- 4H-carborundum in P63mc, #186, substitutional calcium on the silicon site (Ca_Si), 4H structure, spin-1 center with net charge 0, k site of the Si sublattice, roughly Cs symmetry: r²SCAN on HSE06 geometries (remark: such values missed their lab check; not corrected for spin contamination; D's sign means little) spin-spin dipolar zero-field splitting parameter D -1884 MHz, spin-spin ZFS parameter abs(ESS) 558 MHz